First-principles data

| Crystal | Symmetry | Theory | Result |
|---|---|---|---|
| K2CrO3 | Cmc21 | Meep, on r2SCAN+U with the gap of HSE06 | WGP extinction ratio at 248 nm 2.2 dB; wire grid polarizer transmission (248 nm) 84 % |
| V2Ti3O9 | C2/c | r2SCAN+U, Reuss's bound at 300 K | KR (300 K, r2SCAN+U) 211.0 GPa |
| In3Rh4Tb2 | Cmce | phonons alone in r2SCAN, at 300 K | r2SCAN electron mean free path at 300 K 4.3 nm |
| CdSbAs | C2 | r2SCAN+rVV10 | rigidity modulus 19 GPa; elastic modulus 49 GPa |